Compound; Space group; System; Functional; Remark; Result
Co3Ge2; P-6m2; -1.5% uniaxial strain along [0001]; DFT-PBEsol; -; "density of states within about 0.2 eV of the Fermi energy 0.908 states/eV per atom; spin polarisation in the vicinity of the Fermi level -28.51 %; maximum local spin moment 0.811 μB; strain energy E_s 3.045 meV/atom; uniaxial stress σ (positive in tension) -5.263 GPa"
GeSi3C6; Cm; +1% (001) biaxial strain; rSCAN; -; density of states within about 0.2 eV of the Fermi energy 0.147 states/eV per atom
CSi3; P3m1; -1% biaxial strain in the (0001) plane; DFT-PBEsol; -; "density of states within about 0.2 eV of the Fermi energy 0.220 states/eV per atom; strain energy E_s 1.921 meV/atom; mean in-plane stress (negative in compression) -1.259 GPa"
nitinol; Pmma; 9 GPa; TPSS; -; "density of states within about 0.2 eV of the Fermi energy 1.023 states/eV per atom; Fermi velocity averaged over the Fermi surface 2.825 10⁵ m/s; enthalpy per atom referenced to the CsCl-type polymorph -33.75 meV/atom"
Ta2PdS5Se; -; 2D slab; PW91; -; density of states within about 0.2 eV of the Fermi energy 0.147 states/eV per atom
SnMoSSe3; P3m1; -; DFT-PBE; -; density of states within about 0.2 eV of the Fermi energy 0.383 states/eV per atom
Sn2Cu3Pd3; R-3m; 8 GPa; DFT-PBE; -; density of states within about 0.2 eV of the Fermi energy 0.298 states/eV per atom
Mn2As; P4/nmm; no spin; DFT-r2SCAN; -; density of states within about 0.2 eV of the Fermi energy 1.091 states/eV per atom
NiTiHf2Si4; Pm; -; WC; -; density of states within about 0.2 eV of the Fermi energy 0.516 states/eV per atom
SbAgSn2Al2; P-6m2; 6 GPa; PBE+D3; doubtful; density of states within about 0.2 eV of the Fermi energy 0.334 states/eV per atom
RuCoNiSi6; P3m1; at 4.5 GPa; DFT-r2SCAN; -; density of states within about 0.2 eV of the Fermi energy 0.299 states/eV per atom
CuCdO2; R3m; under uniaxial strain of -0.5% in the [0001] direction; SCAN; -; "density of states within about 0.2 eV of the Fermi energy 0.488 states/eV per atom; Fermi velocity averaged over the Fermi surface 1.755 10⁵ m/s; spin polarisation in the vicinity of the Fermi level -94.49 %; maximum local spin moment 0.641 μB"
PbTaS2; P6_3/mmc; -; DFT-PBEsol; doubtful; density of states within about 0.2 eV of the Fermi energy 0.334 states/eV per atom
NiCoGeSi; Pmm2; (010) in-plane biaxial strain of +2.4%, no out-of-plane cell relaxation; AM05; -; "density of states within about 0.2 eV of the Fermi energy 0.458 states/eV per atom; Fermi velocity averaged over the Fermi surface 3.451 10⁵ m/s; spin polarisation in the vicinity of the Fermi level -34.43 %; maximum local spin moment 0.343 μB; strain energy E_s 14.69 meV/atom; mean in-plane stress (negative in compression) 8.586 GPa"
Ni4SiGe3; Pm; -2.4% (100) biaxial strain; DFT-r2SCAN; -; density of states within about 0.2 eV of the Fermi energy 0.263 states/eV per atom
Ni3Ru3ZrSc; P-4m2; 7.5 GPa; DFT-PBEsol; -; density of states within about 0.2 eV of the Fermi energy 0.980 states/eV per atom